Simulation summary

Task: estimate the DFT (PBEsol) result for TaAl$_{2}$ in P6$_{2}$22.
Answer: theoretical density 7.894 g/cm³, mean nearest-neighbor separation 2.705 Å, lattice parameter along the a axis 4.974 Å, lattice parameter c 6.920 Å and average distance from the Al site to its 10 nearest neighbors 2.813 Å

Q: What does RPBE give for ZrMoS$_{4}$ in P-6m2 (uniaxial strain ε = -1.5% along [11-20]) (remark: doubtful)?
A: The N(E) within ~0.2 eV of E$_{F}$ is 0.153 states/eV per atom.

Q: What does PBE+U give for Rb$_{5}$Fe$_{3}$O$_{6}$ in I-42d?
A: The lattice parameter along the a axis is 8.795 Å and the lattice parameter c is 15.07 Å.

Q: What does Stillinger-Weber (force field) give for CdHgSe2 in P-4m2?
A: The V/N is 28 Å3/atom.

Q: What does GFN1-xTB (tight binding) give for Si$_{11}$C in Pm (biaxial ε$_{∥}$ = +1%, (001) plane)?
A: The strain energy E$_{s}$ is 1.989 meV/atom and the average in-plane normal stress (+ tensile, − compressive) is 1.669 GPa.

Task: estimate the DFT-LDA result for InGaN2 in P3m1 (-0.75% biaxial strain in the (0001) plane).
Answer: lattice parameter along the a axis 3.299 Å, lattice parameter c 5.485 Å, theoretical density 6.826 g/cm³, mean nearest-neighbor separation 1.971 Å, smallest first-neighbour distance of indium 2.081 Å and maximum first-shell In–neighbour separation r$_{max}$ 2.149 Å

Task: estimate the MEAM (force field) result for Mn$_{2}$CoNi$_{5}$ in Pmmm.
Answer: G$_{H}$ 73.00 GPa, polycrystalline Young's modulus (Hill) 192.8 GPa, Poisson's ratio from the Hill-averaged bulk and shear moduli 0.320, v$_{L}$ (polycrystal) 5.695 km s⁻¹, v$_{t}$ (polycrystal) 2.929 km s⁻¹ and Θ$_{D}$ (elastic) 435.5 K

Q: What does DFT (PBEsol) give for ordered Ge$_{0.5625}$Si$_{0.4375}$ in Pm (biaxial ε$_{∥}$ = +1.2%, (100) plane)?
A: The maximum first-shell Si–neighbour separation r$_{max}$ is 2.443 Å and the relative change in the (100) interplanar spacing is -0.581 %.

Task: estimate the DFT-LDA result for Pb$_{2}$LaPS$_{6}$ in C2/m (remark: doubtful: the average over energy may be far from the value at the Fermi level itself, and can even change the other way).
Answer: N(E) within ~0.2 eV of E$_{F}$ 0.223 states/eV per atom

Task: estimate the DFT (PBEsol) result for Cu$_{2}$S in Pn-3m.
Answer: theoretical smallest valence-to-conduction band gap at the same k-point 1.337 eV
As measured, Cu2S (γ (chalcocite), P21/c) has a smallest direct gap of 1.83 eV (film, 300 K, transmission and reflection).

Q: What does PET-OMat-S (machine-learned potential) give for CeCoO$_{3}$ in R-3c?
A: The wavenumber of the lowest-lying optical phonon at the Brillouin zone centre (negative if imaginary) is -59.86 cm^-1.

Q: What does DFT (PBE) give for Ga6AlSb7 in R3m (+2.4% uniaxial strain along [0001], other dimensions held)?
A: The strain energy E$_{s}$ is 4.690 meV/atom and the σ (uniaxial, tension positive) is 2.151 GPa.